Computed values

1. amorphous SiO$_2$ surface with an OH density of 4.1 nm⁻², reaction O-H* + AsH3 → O-AsH2* + H2, 1.45 nm² cell: ωB97M-V//r2SCAN+rVV10 (remark: r2SCAN+rVV10 missed its lab check on barriers; one patch of a glass that a learned potential made; the slab has a lower form) activation barrier (from the adsorbed state) 2.77 eV, transition-state energy (relative to the separated reactants) 2.34 eV
2. clean Si(001)-2×1, strained by +3.0% in its plane, reaction SiH3CH3(g) → SiH2CH3* + H* (dissociative adsorption) at the two atoms of one dimer (bare Si and bare Si), 2.51 nm² cell: r2SCAN+rVV10 (remark: this method missed its lab check on barriers) activation barrier (from the adsorbed state) 0.24 eV, transition-state energy (relative to the separated reactants) -0.38 eV, reverse barrier 2.02 eV, overall barrier (largest rise from any state to a later one) 0.24 eV